First-principles data

r2SCANh gives monoclinic Al16Y8PN23 (Pm, #6) a density of 4.08 g/cm³. r2SCAN meta-GGA predicts that the (112) surface of tetragonal thorium nickel silicide (ThNi2Si2) (I4/mmm, #139) (nonmagnetic calculation) has a surface energy of 1.76 J/m2. r2SCAN+rVV10 predicts that cubic indium thorium telluride (InTh4Te3) (Im-3m, #229) has a volume of 28.7 Å³/atom. r2SCAN meta-GGA predicts that orthorhombic Si3C2 (Pnna, #52) has a bulk modulus of 176 GPa. r2SCAN+U predicts that monoclinic TiNi2Si2O8 (P21, #4) has an energy of formation of -2.52 eV/atom. r2SCAN meta-GGA gives rhombohedral copper oxide (Cu3O2) (R-3m, #166) a calculated band gap of 0.00 eV. HSE06 hybrid DFT predicts that orthorhombic Ti2LuO5F (Pnma, #62) has a volume of 11.1 Å³/atom. r2SCAN meta-GGA predicts that Co2TaSi (Fm-3m) has a shear modulus of 91 GPa and a Young's modulus of 242 GPa.